| Formula | System | Theory | Remark | Energy of the solute at its most stable segregation site minus that at an interstitial site in bulk CoSi₂ [eV] |
|---|---|---|---|---|
| interstitial F at the coincidence interface of Si-terminated CoSi2(111) with Ta-terminated WC-type TaN(0001) | one solute atom per 0.86 nm², matched at 7:12 surface cells, rotated by 10.9°, TaN strained by -2.2% and -2.2% | PBEsol | not checked against measurements; an idealized interface, with no sites tried inside the TaN | -2.12 |
| O_i at the CoSi₂(111)/Ti(0001) CSL interface (Si-terminated CoSi₂) | A = 0.86 nm² per solute, coincidence lattice of 7:12 surface meshes, azimuthal rotation 10.9°, Ti strained by -2.2% and -2.2% | r2SCAN | not checked against measurements; an idealized interface, with no sites tried inside the Ti; the partner has distorted; the host has moments that may be an artifact; the interface was relaxed in a higher electronic state | -4.91 |